Compound	Case	Method	Remark	Initial-state oxygen 1s core-electron binding energy minus its mean value in the film without defects [eV]	Initial-state ΔBE(O 1s) vs. the same atom without the defect [eV]
non-crystalline InGaZnO4	O atom (bonded to 2 In, 1 Ga and 1 Zn; to 1 In, 1 Ga and 2 Zn without the defect; 2.81 Å from the defect) at interstitial H (charge -1; as H on metal; nearest metals Zn at 1.6 Å, Zn at 1.7 Å, In at 3.2 Å, In at 3.2 Å and Ga at 3.3 Å)	r2SCAN	not checked against measurements; a learned potential made the glass; usually not the lowest form at this charge; without the cell's charged background, about 0.2 eV higher per unit of positive charge; with the core hole its sign may differ	-0.29	-0.04
amorphous In-Ga-Zn oxide (In:Ga:Zn = 10:1:1)	O atom (bonded to 3 In; 3.88 Å from the defect) at interstitial H (charge -1; as H on metal; nearest metals In at 1.9 Å, In at 1.9 Å, In at 2.4 Å, Zn at 2.7 Å and In at 3.0 Å)	r2SCAN	not checked against measurements; a learned potential made the glass; usually not the lowest form at this charge; without the cell's charged background, about 0.2 eV higher per unit of positive charge; with the core hole its sign may differ	0.17	0.05
amorphous 4:2:3 indium-gallium-zinc oxide	O atom (bonded to 3 In; 3.61 Å from the defect) at an O vacancy (charge 0; the missing O was bonded to 3 In and 1 Zn; nearest metals In at 1.7 Å, In at 2.1 Å, Zn at 2.4 Å, In at 2.7 Å and Zn at 3.1 Å)	r2SCAN	not checked against measurements; a learned potential made the glass; it may ionize in a larger cell; with the core hole its sign may differ	-0.34	-0.18
non-crystalline Ga2O3	O atom (neighbours Ga at 1.84 Å (which has 4 O), Ga at 1.90 Å (5 O), Ga at 1.91 Å (3 O); 3.06 Å from the defect) at an O vacancy (charge 0; the missing O was bonded to 3 Ga; nearest metals Ga at 1.5 Å, Ga at 1.7 Å, Ga at 2.2 Å, Ga at 3.3 Å and Ga at 3.5 Å)	r2SCAN	not checked against measurements; a learned potential made the glass; with the core hole its sign may differ	0.09	-0.27
amorphous 5:1:6 indium-gallium-zinc oxide	O atom (bonded to 1 Ga and 2 Zn; 3.26 Å from the defect) at interstitial H (charge -1; as H on metal; nearest metals Zn at 1.7 Å, Zn at 1.7 Å, Zn at 1.8 Å, In at 2.9 Å and Zn at 3.3 Å)	r2SCAN	not checked against measurements; a learned potential made the glass; usually not the lowest form at this charge; includes a lasting rearrangement of the glass; without the cell's charged background, about 0.2 eV higher per unit of positive charge; with the core hole its sign may differ	-0.03	0.18
amorphous 1:1:4 indium-gallium-zinc oxide	O atom (bonded to 1 Ga and 2 Zn; 3.25 Å from the defect) at an O vacancy holding one H (charge -1; as H on metal; the missing O was bonded to 1 Ga and 2 Zn; nearest metals Ga at 1.9 Å, Zn at 2.0 Å, Zn at 2.5 Å, Zn at 3.5 Å and Zn at 3.6 Å)	r2SCAN	not checked against measurements; a learned potential made the glass; metals trap two of the electrons, and in HSE06 such forms are almost never as stable as charge +1; includes a lasting rearrangement of the glass; without the cell's charged background, about 0.2 eV higher per unit of positive charge; with the core hole its sign may differ	-0.36	-0.02
amorphous 2:1:1 indium-gallium-zinc oxide	O atom (bonded to 1 In, 1 Ga and 1 Zn; 3.36 Å from the defect) at an O vacancy (charge +2; the missing O was bonded to 3 In; nearest metals In at 2.2 Å, In at 2.5 Å, Ga at 2.7 Å, Zn at 2.7 Å and Zn at 2.8 Å)	r2SCAN	not checked against measurements; a learned potential made the glass; includes a lasting rearrangement of the glass; without the cell's charged background, about 0.2 eV higher per unit of positive charge; with the core hole its sign may differ	0.37	0.02
amorphous ternary oxide containing indium and zinc in a mole ratio of 1 to 1	O atom (bonded to 3 In and 1 Zn; 3.78 Å from the defect) at an O vacancy (charge 0; the missing O was bonded to 3 In; nearest metals In at 1.8 Å, In at 1.9 Å, In at 2.7 Å, Zn at 3.0 Å and Zn at 3.3 Å)	r2SCAN	not checked against measurements; a learned potential made the glass; with the core hole its sign may differ	0.22	-0.19
amorphous 2:1:2 indium-gallium-zinc oxide	O atom (bonded to 3 In and 1 Zn; 3.33 Å from the defect) at an O vacancy holding two H (charge 0; as two H on metals; the missing O was bonded to 2 In, 1 Ga and 1 Zn; nearest metals Zn at 1.9 Å, In at 2.2 Å, Ga at 2.3 Å, In at 2.6 Å and Zn at 3.1 Å)	r2SCAN	not checked against measurements; a learned potential made the glass; includes a lasting rearrangement of the glass; with the core hole its sign may differ	0.14	0.14
amorphous 3:1:2 indium-gallium-zinc oxide	O atom (bonded to 2 In and 2 Ga; 3.55 Å from the defect) at an O vacancy (charge +2; the missing O was bonded to 1 In, 1 Ga and 2 Zn; nearest metals Zn at 2.6 Å, Zn at 2.9 Å, Ga at 3.1 Å, In at 3.1 Å and In at 3.4 Å)	r2SCAN	not checked against measurements; a learned potential made the glass; includes a lasting rearrangement of the glass; without the cell's charged background, about 0.2 eV higher per unit of positive charge; with the core hole its sign may differ	-0.02	-0.20